Calculated properties

r2SCAN meta-GGA predicts that AuPt2Y3 (space group Cmmm) has a 4d orbital population per Y atom (occupied states) of 2.1, a mean energy of the filled yttrium 4d states measured from the Fermi level of -2.90 eV, a 5d orbital population per Pt atom (occupied states) of 9.0, a mean energy of the filled platinum 5d states measured from the Fermi level of -3.43 eV, a 5d orbital population per Au atom (occupied states) of 9.6 and a mean energy of the filled gold 5d states measured from the Fermi level of -5.21 eV. r2SCAN meta-GGA gives Ag5MgSr12 (space group Immm) a 4d orbital population per Ag atom (occupied states) of 9.9 and a mean energy of the filled silver 4d states measured from the Fermi level of -4.99 eV. r2SCAN meta-GGA gives TlAu3Cs4 (space group Pmm2) a 6p orbital population per Tl atom (occupied states) of 2.2 and a mean energy of the filled thallium 6p states measured from the Fermi level of -1.51 eV. r2SCAN meta-GGA gives InAg5Eu (space group Pnma) a 5s orbital population per In atom (occupied states) of 1.3, a mean energy of the filled indium 5s states measured from the Fermi level of -5.74 eV, a 5p orbital population per In atom (occupied states) of 2.6 and a mean energy of the filled indium 5p states measured from the Fermi level of -2.47 eV.